Simulation summary

- In₅CN₄ (#87), +2.25% (110) biaxial strain: GFN1-xTB (tight binding) energy difference ΔE with respect to the unstrained lattice 10.76 meV atom⁻¹, mean in-plane stress σ_∥ (positive = tensile) 5.048 GPa
- Sn₄Ge₂Se₃Te₃ (#10), -1% (001) biaxial strain: LDA energy difference ΔE with respect to the unstrained lattice 1.442 meV atom⁻¹, mean in-plane stress σ_∥ (positive = tensile) -0.888 GPa
- germanium dioxide (GeO₂) (#12), +1% axial strain along [001] at fixed cross-section: PBEsol energy difference ΔE with respect to the unstrained lattice 0.245 meV atom⁻¹, stress along the uniaxial loading direction (positive for tension) 0.365 GPa
- 3R-WS2 (R3m), +1.5% uniaxial strain along [1-100], other dimensions held: SevenNet-l3i5+D3(BJ) (machine-learned potential) energy difference ΔE with respect to the unstrained lattice 2.440 meV atom⁻¹, stress along the uniaxial loading direction (positive for tension) 2.957 GPa